Q: What does DD-PBE0 on HSE06 geometries give for C on Al's site next to interstitial O in alpha-Al2O3 (R-3c) (charge +2, spin 1/2, about C1 symmetry, nucleus: Al with 6 O at 1.82 to 2.00 Å, 1.92 Å from the atom with the most spin) (remark: the isotropic part lacks core polarization)?
A: The a_iso(²⁷Al) is -19.1 MHz and the axial part b of the aluminum-27 hyperfine interaction (A∥ = A_iso + 2b) is 1.04 MHz.